First-principles data

| Formula | Symmetry | Case | Method | Work function [eV] |
|---|---|---|---|---|
| C1 Sc5(11-20) slab | R-3m | 9.8 Å thick film | GAM | 3.06 |
| Ge1 W1 Zr1(1 0 0) slab | Pnma | 14.0 Å thick film | r²SCAN+SOC | 3.11 |